DFT results

[r2SCAN with HSE06 band edges] triclinic Al11O15N (space group P1): p type limit above valence band = 3.21 eV, n type limit below conduction band = 1.54 eV
[r2SCAN with HSE06 band edges] monoclinic calcium pyrovanadate (space group C2/m) (remark: only lower bounds): p type limit above valence band = 1.87 eV, n type limit below conduction band = -0.06 eV
[r2SCAN+rVV10 with HSE06 band edges] orthorhombic AgLaSrSe2S (space group Cmcm): p type limit above valence band = 0.76 eV, n type limit below conduction band = 0.98 eV
[r2SCAN+rVV10 with HSE06 band edges] monoclinic yttrium scandium indium selenide (YSc2In3Se6) (space group C2/m): p type limit above valence band = -0.71 eV, n type limit below conduction band = 0.92 eV
[r2SCAN+rVV10 with HSE06 band edges] trigonal strontium calcium selenide (SrCa2Se3) (space group P-3m1): p type limit above valence band = -0.55 eV, n type limit below conduction band = -1.25 eV
[r2SCAN with HSE06 band edges] orthorhombic Y2TiO5 (space group Pnma) (remark: only lower bounds): p type limit above valence band = 1.34 eV, n type limit below conduction band = -0.01 eV
[r2SCAN+rVV10 with HSE06 band edges] chalcopyrite MgSnAs2 (space group I-42d): p type limit above valence band = 0.35 eV, n type limit below conduction band = -0.22 eV
[r2SCAN with HSE06 band edges] monoclinic RbBS3 (space group P2_1/c) (remark: only lower bounds): p type limit above valence band = -0.28 eV
[r2SCAN+rVV10 with HSE06 band edges] Ba3In2P4 (space group C2/c): p type limit above valence band = 0.01 eV, n type limit below conduction band = 0.12 eV
[r2SCAN+rVV10 with HSE06 band edges] orthorhombic silicon diarsenide (space group Pbam): p type limit above valence band = -0.18 eV, n type limit below conduction band = -0.45 eV
[r2SCAN with HSE06 band edges] pyrite platinum diphosphide: p type limit above valence band = -1.23 eV, n type limit below conduction band = -0.60 eV
[r2SCAN with HSE06 band edges] monoclinic lithium metahafnate (space group C2/c): p type limit above valence band = 1.68 eV, n type limit below conduction band = 0.59 eV
[r2SCAN+rVV10 with HSE06 band edges] rhombohedral Ga2MgSe2S2 (space group R-3m): p type limit above valence band = 0.65 eV, n type limit below conduction band = -0.16 eV
[r2SCAN with HSE06 band edges] orthorhombic HgCu2SiSe4 (space group Pmn2_1): p type limit above valence band = 0.10 eV, n type limit below conduction band = 0.33 eV
[r2SCAN with HSE06 band edges] orthorhombic PtGeSe (space group Pca2_1): p type limit above valence band = -0.41 eV, n type limit below conduction band = -0.87 eV
[r2SCAN with HSE06 band edges] open-framework elemental silicon (Si24) (space group Cmcm): p type limit above valence band = -1.21 eV, n type limit below conduction band = -1.15 eV
[r2SCAN with HSE06 band edges] orthorhombic Ga5P3Se3 (space group Pmm2): p type limit above valence band = -0.12 eV, n type limit below conduction band = 0.22 eV
[r2SCAN+rVV10 with HSE06 band edges] cubic ordered Ga0.875Al0.125Sb (space group F-43m): p type limit above valence band = -0.78 eV, n type limit below conduction band = -0.13 eV
[r2SCAN+rVV10 with HSE06 band edges] monoclinic platinum tin sulfide (Pt2SnS6) (space group C2/m): p type limit above valence band = -0.21 eV, n type limit below conduction band = -0.65 eV
[r2SCAN with HSE06 band edges] Bi12GeO20 (space group I23): p type limit above valence band = 1.21 eV, n type limit below conduction band = 0.66 eV
[r2SCAN with HSE06 band edges] orthorhombic ordered Cd0.5Zn0.5S (space group Pna2_1): p type limit above valence band = -0.25 eV, n type limit below conduction band = -0.36 eV
[r2SCAN with HSE06 band edges] tetragonal strontium gallium oxide (Sr3Ga2O6) (space group I4/mmm): p type limit above valence band = 0.74 eV, n type limit below conduction band = -0.09 eV
[r2SCAN+rVV10 with HSE06 band edges] monoclinic InAgTeSe (space group Cc): p type limit above valence band = 0.03 eV, n type limit below conduction band = 0.02 eV
[r2SCAN with HSE06 band edges] orthorhombic magnesium zinc sulfide (MgZn2S3) (space group Imm2): p type limit above valence band = 0.00 eV, n type limit below conduction band = 0.14 eV